Formula  Symmetry  Case  Method  Remark  Result
monoclinic ZrS2  P21/c, No. 14  -  GFN1-xTB (tight binding)  doubtful  electron effective mass 3.21 m_e
cubic Ga5CuSe8  F-43m, No. 216  -  PBEsol  -  density of states within about 0.4 eV of the Fermi level 0.232 states/eV per atom
orthorhombic SnPbCs2I6  Pmc21, No. 26  -  LDA  without LO-TO splitting  highest zone-center phonon 135 cm-1
orthorhombic ordered SrHf0.5Zr0.5O3  Pmm2, No. 25  -  PBE  -  electron effective mass 0.58 m_e
hexagonal Nb2TaN3  P-6m2, No. 187  -  PBEsol  -  density of states within about 0.2 eV of the Fermi level 0.102 states/eV per atom
tetragonal Ga2YLaO6  P4/mmm, No. 123  at 2 GPa  PET-OMat-S (machine-learned potential)  -  volume 12 Å³/atom
Al2Cd  I4/mmm  -  PBE  doubtful  density of states within about 0.2 eV of the Fermi level 0.376 states/eV per atom
hexagonal TaP  P-6m2, No. 187  +1.2% biaxial strain in the (0001) plane  PET-OMat-S (machine-learned potential)  -  lowest optical phonon at the zone centre (negative if imaginary) 330.6 cm⁻¹
ordered Hf0.4Zr0.6S2  -  atomically thin sheet, -1.2% biaxial strain in its plane  r2SCAN  -  electron affinity 5.3 eV
tetragonal GaNiMn2N  P4/mmm, No. 123  +3.6% shear strain between [001] and [100]  PBEsol  -  calculated band gap 0.0 eV
tetragonal TaHf2ScO8  I-4, No. 82  +2% biaxial strain in the (001) plane  PBE  -  electron effective mass 1.76 m_e
monoclinic ordered Mg0.75Hg0.25O  P2/m, No. 10  -  PBE  -  calculated band gap 0.2 eV